Simulation summary

1. Ti$_2$CO (I4$_1$/amd, tetragonal): SevenNet-0 (machine-learned potential) (remark: without LO-TO splitting) highest Γ-point phonon frequency 651 1/cm